Computed values

Q: What does HSE06 give for a missing S atom next to Cl substituting for S in zinc-blende ZnS in No. 216 (remark: shallow levels aren't counted)?
A: The highest stable charge state is 3 e.